Simulation summary

MgO2 (Pa-3) ([001] axis strained uniaxially by -3%) was studied in WC, where its E(ε) − E(0) equals 5.922 meV/atom and its uniaxial stress (+ tensile, − compressive) equals -6.658 GPa.

Within SOGGA, SnSi6C (Pm) is found to have a bulk modulus B_0 of 98 GPa.

Zr3N4 (R-3m) (-0.8% biaxial strain in the (0001) plane) was studied in GGA-PBEsol (remark: without LO-TO splitting), where its highest optical phonon frequency at Γ equals 696 1/cm.

La2PSe (P4/mmm) was studied in HSE, where its computed E_g equals 0.00 eV.

Ga3CuPt2Mg3 (P-62m) was studied in r²SCAN, where its atomic volume equals 16.3 Å³ per atom.

ZnInYLa (F-43m) was studied in GGA-PBEsol, where its lowest zone-center optical phonon frequency (negative if imaginary) equals 93.87 1/cm.

ordered In0.5Ga0.5Sb0.5As0.5 (Pmc21) was studied in HSE (remark: doubtful: the run may have ended in a false, metastable or unconverged electronic or spin state), where its computed E_g equals 0.00 eV.

PtPdGe (P4/nmm) was studied in r²SCAN, where its DOS within ~0.2 eV of E_F equals 0.154 states/eV per atom, its intraband plasma frequency ω_p (isotropic average) equals 3.067 eV, its bare in-plane plasma frequency ω_p,ab equals 3.264 eV, its intraband plasma energy for polarisation parallel to the c axis equals 2.628 eV, its orientation-averaged ρλ product equals 33.36 10⁻¹⁶ Ω m² and its ρλ figure of merit for basal-plane transport equals 27.57 10⁻¹⁶ Ω m².